- aqueous cleavage of the B-N bond of B(NH2)(OH)-NHB(NH2)2 (a cluster model of boron nitride) by HF2⁻, associative pathway, 3 additional explicit waters, etchant concentration 1 mol/L: PBE0-D3(BJ)/SMD//B3LYP-D4 (remark: this method missed its lab check; in ωB97M-V/SMD it lies below a neighboring minimum, so is no barrier from that side) free energy of the H-transfer transition state TS3 relative to the isolated reactants at 25 °C 34.5 kJ mol⁻¹
- aqueous scission of the silicon–oxygen bond in SiF3-OSi(OH)F2 (a molecular model for SiO2) by HF in the presence of H3O⁺, associative route in 1 M pre-associated etchant with 3 extra explicit solvent waters: r2SCAN-D4/SMD//B3LYP-D4 (remark: this method missed its lab check; in ωB97M-V/SMD it lies below a neighboring minimum, so is no barrier from that side) free energy of the H-transfer transition state TS3 relative to the isolated reactants at 25 °C 20.1 kJ mol⁻¹, G(TS4) − G(separated reactants) for Si-O cleavage at 25 °C 35.3 kJ mol⁻¹
- HF attack on SiH3-OH in water with cleavage of the Si-O bond, associative pathway, 3 additional explicit waters, etchant concentration 1 mol/L: r2SCAN-D4/SMD//B3LYP-D4 (remark: this method missed its lab check; no saddle was found, so a constrained structure stands in for it) free energy at 25 °C of the third activated complex (cleavage of the Si-O bond) with the separated reactants taken as zero 14.3 kJ mol⁻¹
- joint attack of aqueous HF and H3O⁺ on cluster-modeled low-k organosilicate (Si(CH3)(OH)2-OSi(OH)3) with Si-O bond rupture, associative route in 1 M pre-associated etchant with 3 extra explicit solvent waters: ωB97M-V/C-PCM//B3LYP-D4 (remark: this method missed its lab check; in ωB97M-V/SMD it lies below a neighboring minimum, so is no barrier from that side) free energy of the H-transfer transition state TS3 relative to the isolated reactants at 25 °C 34.0 kJ mol⁻¹
- aqueous cleavage of the Si-Si bond of Si(OH)-Si at a corner of a ten-atom cage cut from silicon and capped with H, as on a (111) face (a cluster model of silicon) by water, 3 additional explicit water molecules, pure water, associative mechanism: PBE0-D3(BJ)/SMD//B3LYP-D4 (remark: this method missed its lab check; in ωB97M-V/SMD it lies below a neighboring minimum, so is no barrier from that side) G(TS3, 2 H transfers) − ΣG(isolated reactants) at 25 °C 96.1 kJ mol⁻¹
- aqueous scission of the zirconium–oxygen bond in Zr(OH)2F-OZr(OH)3 (a molecular model for ZrO2) by HF in the presence of H3O⁺, 3 additional explicit water molecules, 1 M preassociated etchant, incoming ligand binds to the metal first: r2SCAN-D4/SMD//B3LYP-D4 (remark: this method missed its lab check; in ωB97M-V/SMD it lies below a neighboring minimum, so is no barrier from that side; includes the metal's uptake of water; the metal may hold too few waters; forms with a further bridge, which can be much lower, were left out) G(TS3, 2 H transfers) − ΣG(isolated reactants) at 25 °C -122.2 kJ mol⁻¹
- breaking of the silicon-hydrogen bond in Si(GeH3)2(OH)-H (a molecular model of SiGe) by the F⁻ ion in water, associative pathway, 3 additional explicit waters, etchant concentration 1 mol/L: ωB97M-V/C-PCM//B3LYP-D4 (remark: this method missed its lab check; in ωB97M-V/SMD it lies below a neighboring minimum, so is no barrier from that side) G(TS3, 2 H transfers) − ΣG(isolated reactants) at 25 °C 76.5 kJ mol⁻¹
- the aqueous cleavage of the Ge-O bond of Ge(OH)3-OGe(OH)3 (a cluster model of GeO2) by H2PO4⁻, 3 further explicit waters, etchant at 1 mol/L, associative path: LC-ωPBE-D3(BJ)/SMD//B3LYP-D4 (remark: this method missed its lab check; in ωB97M-V/SMD it lies below a neighboring minimum, so is no barrier from that side) free energy at 25 °C of the third activated complex (cleavage of the Ge-O bond) with the separated reactants taken as zero 16.9 kJ mol⁻¹
- the aqueous cleavage of the Si-H bond of Si(OSiH3)(SiH3)(OH)-H (a cluster model of silicon with oxygen) by OH⁻, 3 further explicit waters, etchant at 1 mol/L, associative path: ωB97M-V/SMD//B3LYP-D4 (remark: this method missed its lab check; in ωB97M-V/SMD it lies below a neighboring minimum, so is no barrier from that side) free energy of the H-transfer transition state TS3 relative to the isolated reactants at 25 °C 7.5 kJ mol⁻¹
- In–Sb bond oxidation in InCl2(H2O)-SbH2 (InSb cluster model) by aqueous H2O2, 3 additional explicit water molecules, 1 M etchant, stepwise oxidation: LC-ωPBE-D3(BJ)/SMD//B3LYP-D4 (remark: this method missed its lab check; in ωB97M-V/SMD it lies below a neighboring minimum, so is no barrier from that side; the vibrations don't confirm a saddle; includes the metal's uptake of water; the metal may hold too few waters) free energy at 25 °C of the third activated complex (cleavage of the In-Sb bond) with the separated reactants taken as zero -257.3 kJ mol⁻¹
- oxidation of the Ge–Ge bond in the germanium cluster model GeF3–GeH3 by peracetic acid in aqueous solution, 3 additional explicit water molecules, 1 M etchant, stepwise oxidation: PBE0-D3(BJ)/SMD//B3LYP-D4 (remark: this method missed its lab check; no saddle was found, so a constrained structure stands in for it) ΔG(isolated reactants → TS3) at 25 °C with the Ge-O bond forming in TS3 28.0 kJ mol⁻¹
- aqueous reaction between the HF2⁻ anion and Si(OH)3-C(SiH3)3 (a cluster analogue of SiC or SiCO) that breaks the Si–C linkage, associative pathway, 3 additional explicit waters, etchant concentration 1 mol/L: PBE0-D3(BJ)/SMD//B3LYP-D4 (remark: this method missed its lab check; in ωB97M-V/SMD it lies below a neighboring minimum, so is no barrier from that side) G(TS3, 3 H transfers) − ΣG(isolated reactants) at 25 °C 44.1 kJ mol⁻¹
- aqueous scission of the silicon–oxygen bond in Si(OSiH3)2F-OSiH3 (a molecular model for SiO2) by HF in the presence of H3O⁺, associative route in 1 M pre-associated etchant with 3 extra explicit solvent waters: DLPNO-CCSD(T)/CBS//B3LYP-D4 plus ωB97M-V/SMD solvation (remark: this method missed its lab check; in ωB97M-V/SMD it lies below a neighboring minimum, so is no barrier from that side) free energy at 25 °C of the third activated complex (cleavage of the Si-O bond) with the separated reactants taken as zero 51.4 kJ mol⁻¹
- SiGe oxide etching by aqueous HF plus H3O⁺ (cluster GeF3-OSiH3, Ge-O bond broken), associative route in 1 M pre-associated etchant with 3 extra explicit solvent waters: ωB97M-V/C-PCM//B3LYP-D4 (remark: this method missed its lab check; in ωB97M-V/SMD it lies below a neighboring minimum, so is no barrier from that side) free energy of the H-transfer transition state TS3 relative to the isolated reactants at 25 °C -14.7 kJ mol⁻¹
- HCl-mediated Ga–As bond scission in the GaAs model cluster GaCl2(H2O)-AsH2 in water, 3 additional explicit water molecules, 1 M preassociated etchant, incoming ligand binds to the metal first: ωB97M-V/SMD//B3LYP-D4 (remark: this method missed its lab check; in ωB97M-V/SMD it lies below a neighboring minimum, so is no barrier from that side; includes the metal's uptake of water; the metal may hold too few waters) free energy at 25 °C of the third activated complex (cleavage of the Ga-As bond) with the separated reactants taken as zero -3.6 kJ mol⁻¹
- aqueous cleavage of the Si-O bond of SiF-O at a corner of the cage Si4O6, whose other corners bear H (a cluster model of SiO2) by HF2⁻, associative pathway, 3 additional explicit waters, etchant concentration 1 mol/L: ωB97M-V/SMD//B3LYP-D4 (remark: this method missed its lab check; in ωB97M-V/SMD it lies below a neighboring minimum, so is no barrier from that side) relative Gibbs energy of TS3 (Si-O scission and H transfer, 25 °C, separated reactants = 0) -42.7 kJ mol⁻¹
- aqueous cleavage of the Si-Si bond of SiH3-SiH3 (a cluster model of silicon) by F⁻, associative pathway, 3 additional explicit waters, etchant concentration 1 mol/L: ωB97M-V/C-PCM//B3LYP-D4 (remark: this method missed its lab check; no saddle was found, so a constrained structure stands in for it) ΔG(isolated reactants → TS3) at 25 °C with the Si-O bond forming in TS3 79.4 kJ mol⁻¹
- the aqueous cleavage of the Si-O bond of SiF3-OSi(OH)2F (a cluster model of SiO2) by HF2⁻, 3 further explicit waters, etchant at 1 mol/L, associative path: PBE0-D3(BJ)/SMD//B3LYP-D4 (remark: this method missed its lab check; in ωB97M-V/SMD it lies below a neighboring minimum, so is no barrier from that side) free energy of the H-transfer transition state TS3 relative to the isolated reactants at 25 °C -40.5 kJ mol⁻¹
- Sn-O bond breaking by F⁻(aq) in SnO2 modeled as a Sn(OH)3-OSn(OH)3 cluster, explicit solvation by 6 further H2O, 1 mol dm⁻³ etchant, mechanism in which the metal first coordinates the new ligand: ωB97M-V/C-PCM//B3LYP-D4 (remark: this method missed its lab check; no saddle was found, so a constrained structure stands in for it; includes the metal's uptake of water; the metal may hold too few waters; forms with a further bridge, which can be much lower, were left out) free energy at 25 °C of the third activated complex (cleavage of the Sn-O bond) with the separated reactants taken as zero -73.7 kJ mol⁻¹
- H3PO4-mediated Ga–As bond scission in the GaAs model cluster Ga(OH)2(H2O)-AsH2 in water, 1 further explicit water, etchant at 1 mol/L, a path on which the metal first binds the new group: r2SCAN-D4/SMD//B3LYP-D4 (remark: this method missed its lab check; in ωB97M-V/SMD it lies below a neighboring minimum, so is no barrier from that side; includes the metal's uptake of water; the metal may hold too few waters) free energy at 25 °C of the third activated complex (cleavage of the Ga-As bond) with the separated reactants taken as zero -21.2 kJ mol⁻¹
- H3O⁺-promoted hydrolysis of the Si–N bond of the Si3N4 model cluster Si(NH2)2F-NHSiH3 in water, associative pathway, 3 additional explicit waters, etchant concentration 1 mol/L: LC-ωPBE-D3(BJ)/SMD//B3LYP-D4 (remark: this method missed its lab check; in ωB97M-V/SMD it lies below a neighboring minimum, so is no barrier from that side) G(TS3, 2 H transfers) − ΣG(isolated reactants) at 25 °C -21.7 kJ mol⁻¹
- Si–N bond-breaking reaction between OH⁻ and a cluster mimicking silicon nitride (Si(OH)3-NH2) under aqueous conditions, associative pathway, 4 additional explicit waters, etchant concentration 1 mol/L: PBE0-D3(BJ)/SMD//B3LYP-D4 (remark: this method missed its lab check; in ωB97M-V/SMD it lies below a neighboring minimum, so is no barrier from that side) free energy of the H-transfer transition state TS3 relative to the isolated reactants at 25 °C -1.2 kJ mol⁻¹
- aqueous cleavage of the Si-N bond of Si(OH)3-N(SiH3)2 (a cluster model of silicon nitride) by NH2OH (by its O), associative pathway, 3 additional explicit waters, etchant concentration 1 mol/L: PBE0-D3(BJ)/SMD//B3LYP-D4 (remark: this method missed its lab check; in ωB97M-V/SMD it lies below a neighboring minimum, so is no barrier from that side) free energy at 25 °C of the third activated complex (cleavage of the Si-N bond) with the separated reactants taken as zero 62.7 kJ mol⁻¹
- HF-mediated Si–Ge bond scission in the SiGe model cluster SiH(OH)2-GeH3 in water, associative pathway, 3 additional explicit waters, etchant concentration 1 mol/L: ωB97M-V/SMD//B3LYP-D4 (remark: this method missed its lab check; in ωB97M-V/SMD it lies below a neighboring minimum, so is no barrier from that side) free energy of the H-transfer transition state TS3 relative to the isolated reactants at 25 °C 27.8 kJ mol⁻¹